First-principles data

According to r²SCAN, neutral B in an interstitial position in Ir4 Mg8 Sr1 (I4/mmm) (52-atom cell, from the pure elements) (remark: doubtful: the cells may differ in a second way, such as a distortion that only some of them made, so their differences needn't come from the stated change) has an E_form of 0.22 eV.

According to MS1, a neutral Bi vacancy in BiInTe3 (P-1) (30-atom cell, from the pure elements) (remark: doubtful: it includes the strain energy of another functional's geometry) has an E_form of 0.86 eV.

According to r2SCAN+rVV10, neutral antisite Fe on the Pt sublattice (next to 8 Fe and 4 Pt) in Fe5 Pt3 (Cmmm) (32-atom cell, Pt-rich) has an E_form of 1.14 eV.

At the HSE level, a neutral Ca-on-Sr antisite in SrCa2LaIr (P4/mmm) (30-atom cell, from the pure elements) (remark: doubtful: it includes the strain energy of another functional's geometry) shows an E_form of -0.01 eV.

At the PET-MAD-S 1.6 (machine-learned potential) level, neutral antisite Ge on the Si sublattice in Ge1 La1 Ru2 Si1 (I4mm) (25-atom cell, from the pure elements) shows an E_form of 0.51 eV.

At the GGA-PBEsol level, the neutral Al vacancy (next to 4 P) in Al3 As2 In1 P2 (P-4m2) (32-atom cell, from the pure elements) shows an E_form of 4.67 eV.

At the HSE level, neutral Cu in an interstitial position in La1 O6 Pb1 Sb1 (P312) (27-atom cell, from the pure elements) (remark: doubtful: it includes the strain energy of another functional's geometry) shows an E_form of 1.98 eV.

According to r²SCAN, the neutral P vacancy (next to 3 Ga and 1 In) in Ga2 In1 P2 Sb1 (Cm) (36-atom cell, from the pure elements) (remark: doubtful) has an E_form of 2.95 eV.

According to r²SCAN, neutral N in an interstitial position in C1 Se1 Ti1 Zr1 (P-6m2) (32-atom cell, from the pure elements) has an E_form of 1.55 eV.

According to MACE-MPA-0 (machine-learned potential), a neutral V-on-Nb antisite in Nb2VPd9 (P4/mmm) (24-atom cell, from the pure elements) has an E_form of 0.00 eV.

At the GGA-PBEsol level, the neutral vanadium vacancy (14-fold site) in Cr1 V4 W3 (P4/mmm) (32-atom cell, from the pure elements) shows an E_form of 4.06 eV.

According to GGA-PBEsol, the neutral O vacancy (site 3 of 5) in silver bismuth tungstate (C2/m) (24-atom cell, from the pure elements) has an E_form of 4.40 eV.

According to HSE, neutral antisite Sb on the As sublattice in As2 Bi3 Sb1 Y6 (P-1) (36-atom cell, from the pure elements) (remark: doubtful: it includes the strain energy of another functional's geometry) has an E_form of 0.71 eV.

According to r²SCAN, neutral antisite Cr on the Mn sublattice (site 1 of 3) in Cr1 Mn4 O8 (C2/m) (26-atom cell, from the pure elements) (remark: not the ground state) has an E_form of -0.76 eV.

At the SevenNet-0 (machine-learned potential) level, a neutral Ag vacancy in NaAgF2 (P63/mmc) (32-atom cell, from the pure elements) shows an E_form of 0.46 eV.

According to r²SCAN, the neutral Ru vacancy in Al1 Cr1 Hf1 Ru1 (F-43m) (32-atom cell, from the pure elements) has an E_form of 3.26 eV.